crystal & space group & case & functional & remark & result \\
\hline
YInGaN3 & - & (100) film, about 11 Å thick (on the ordered crystal's own axes), with As for the outermost N & AM05 & - & density of states within about 0.2 eV of the Fermi energy 0.095 states/eV per atom \\
InAl2N3 & Cc, monoclinic & (010) slab, 14.6-Å-thick slab & SG4 & doubtful: it includes the strain energy of another functional's geometry & surface energy γ 1.97 J m-2 \\